Calculated properties

## RhSb (rhodium antimonide) in Pnma, orthorhombic, (001) surface, 6.3 Å thin film
HSE06 results
density of states within about 0.2 eV of the Fermi level: 0.270 states/eV per atom

## PbCd5S3Te3 in Cm
rev-vdW-DF2 results
calculated widest gap near the Fermi level: 0.918 eV
calculated gap between filled and empty levels: 0.918 eV

## Sc7Rh2Se2 (scandium rhodium selenide), (010)-oriented film, ≈14-Å-thick layer with the outermost Rh substituted by Co, indices in the ordered crystal's lattice basis
HSE06 results
calculated band gap: 0.0 eV

## HgZn2O3 (mercury zinc oxide) in Fdd2, orthorhombic
r²SCAN results
lattice constant a: 6.767 Å
lattice constant b: 20.44 Å
lattice constant c: 9.325 Å
density: 7.815 g/cm³
mean distance to the nearest neighbour: 2.009 Å
shortest distance between two atoms: 1.946 Å

## YSc4AlN6 (yttrium scandium aluminum nitride) in C2/m, monoclinic, neutral aluminum-on-scandium antisite (Al(Sc)) (site 2 of 2), calculated in a cell of 36 atoms
r²SCAN results
remark: doubtful: the cells may differ in a second way, such as a distortion that only some of them made, so their differences needn't come from the stated change
largest shift of a host atom: 0.163 Å

## Fe-Pd-Ag compound FePd9Ag2 in P4/mmm, tetragonal, gold dopant on a silver site (Au(Ag)), 1/4 substitution
mBEEF results
density of states within about 0.4 eV of the Fermi level: 0.804 states/eV per atom
spin polarisation near the Fermi level: -30.14 %
net spin moment of the cell: 12.02 μB
largest spin moment on one atom: 3.551 μB

## SrSbAsO6(11-20) surface in P312, trigonal, 7.7 Å thin film
HSE06 results
calculated band gap: 4.1 eV

## Ca-La compound Ca4La in R-3m, rhombohedral, (11-20) surface, 5.7 Å thin film
vdW-DF-C09 results
calculated band gap: 0.0 eV

## Cs2TlAs (cesium thallium arsenide) in P2_1/m, monoclinic
r²SCAN results
energy of formation: -0.5 eV per atom

## L12 UIn3, gallium dopant on an indium site (Ga(In)), 1/24 substitution
r²SCAN results
density of states within about 0.4 eV of the Fermi level: 0.491 states/eV per atom
net spin moment of the cell: 0.000 μB

## HfTaSi (hafnium tantalum silicide), (100)-oriented film, ≈11-Å-thick layer with the outermost Ta substituted by Nb, indices in the ordered crystal's lattice basis
PBEsol results
work function: 4.1 eV

## Ag2HgSiOSe3 in Cm, monoclinic
r²SCAN results
hole mass (harmonic mean over directions): 0.582 m_e